First-principles data

compound & space group & case & functional & remark & result \\
\hline
monoclinic ZrO2 & P21/c & Ti on Zr's site next to a vacancy of O, charge +1, spin 1/2, on the O site with 3 Zr at a mean 2.09 Å, about C1 symmetry, nucleus: Zr with 7 O at 2.07 to 2.31 Å, 3.34 Å from the atom with the most spin & PBEsol on HSE06 geometries & not checked against measurements & quadrupole coupling eQVzz/h of ⁹¹Zr -31.7 MHz \\
ordered Hf0.5Zr0.5O2 & Pc & pair made of a scandium substitutional on hafnium and an oxygen vacancy (Sc_Hf–V_O), polar orthorhombic phase, Hf and Zr in alternate (001) planes, charge 0, spin 1/2, on the O site with 2 Hf and 1 Zr at a mean 2.11 Å, about C1 symmetry, nucleus: Zr with 7 O at 2.04 to 2.28 Å, 3.54 Å from the atom with the most spin & r2SCAN on HSE06 geometries & - & quadrupole coupling eQVzz/h of ⁹¹Zr 22.8 MHz; net spin on the atom (in its Voronoi cell) 0.007 electrons \\